HfSiO$_4$ in I4$_1$/amd, #141, F–vacancy complex ($\mathrm{F_{O}}$–$\mathrm{Va_{Hf}}$)
functional: HSE06 hybrid DFT
complex binding energy (energy cost of separating the pair) for $\mathrm{F_{O}}^{+}$ + $\mathrm{Va_{Hf}}^{2-}$ ⇌ ($\mathrm{F_{O}}$–$\mathrm{Va_{Hf}}$)$^{-}$: 2.07 eV

Sr6CaHf(BO3)6 in R-3, Li on Ca's site
functional: DD-RSH-CAM
(2+/+) thermodynamic transition level above the valence band edge: 0.86 eV
(2+/+) thermodynamic transition level below the conduction band edge: 7.70 eV
(+/-) thermodynamic transition level above the valence band edge: 2.57 eV
(+/-) thermodynamic transition level below the conduction band edge: 6.00 eV

CuHPO4 in R-3, (10-11) face, CuHO2 termination above O and O
functional: r2SCAN meta-GGA
out-of-plane displacement of outer oxygen atoms (positive away from the slab centre): -0.02 Å
out-of-plane displacement of outer hydrogen atoms (positive away from the slab centre): 0.07 Å
out-of-plane displacement of outer copper atoms (positive away from the slab centre): -0.62 Å

BaAlSiH in P3m1, (11-20) surface, ending in BaAlSiH over BaAlSiH
functional: r2SCAN meta-GGA
calculated surface bandgap E$_g$: 0.84 eV

NbFeGe in Amm2, #38, (120) slab, Fe-terminated, with Nb beneath
functional: r2SCAN meta-GGA
vacuum work function: 3.89 eV

GaAlP$_2$ in P$\bar{4}$m2, #115, (112) slab, GaAlP$_2$-terminated, with GaAlP$_2$ beneath, from the bulk band edges
functional: HSE06 hybrid DFT
ionization potential: 5.99 eV

AgAuS$_4$ in P2/c, #13, (102) slab, terminated by 2 S, with AgAu beneath, from the bulk band edges
functional: r2SCAN meta-GGA
electron affinity (EA): 5.20 eV

YV0.25Cr0.75O3 in Pnma, random alloy
functional: r2SCAN+U
alloy formation energy relative to the end members: 1.6 meV atom⁻¹
enthalpic interaction parameter: 0.042 eV per shared site
total spin moment per atom: 0.00 μ_B/atom
density ρ: 5.68 g/cm^3
excess volume relative to Vegard's law: 0.0 %

Hf$_3$P$_2$ in Pnma, #62, neutral vacant P site ($\mathrm{Va_{P}}$), 4c site (0.47, 0.25, 0.82), under P-rich conditions
functional: r2SCAN meta-GGA
energy of formation: 4.63 eV

Sr$_3$Mg$_2$Cu$_2$As$_4$ in P$\bar{3}$m1, #164, vacant Sr site ($\mathrm{Va_{Sr}}$), crystallographic site 2c, frac. coords. [0, 0, 0.27]
functional: r2SCAN with HSE06 band edges
(0/-) thermodynamic transition level above the valence band edge: 0.02 eV
(0/-) thermodynamic transition level below the conduction band edge: 0.98 eV
(-/2-) thermodynamic transition level above the valence band edge: 0.06 eV
(-/2-) thermodynamic transition level below the conduction band edge: 0.94 eV

clinopyroxene MgGeO$_3$ in C2/c, #15, substitutional Fe on the Mg site ($\mathrm{Fe_{Mg}}$), Wyckoff position 4e at (0, 0.09, 0.25)
functional: r2SCAN with HSE06 band edges
unpaired electron number in the q = +1 state: 5
unpaired electron number in the q = 0 state: 4

Sr3Ga2P4 in C2/c, Fe on Ga's site, in the growth that favours it most
functional: r2SCAN with HSE06 band edges
formation energy at the VBM for charge state +2: 1.09 eV
formation energy at the VBM for charge state +1: 0.59 eV
formation energy at the VBM for charge state 0: 0.67 eV
formation energy at the VBM for charge state -1: 1.60 eV
formation energy at the VBM for charge state -2: 3.24 eV
formation energy at the VBM for charge state -3: 5.42 eV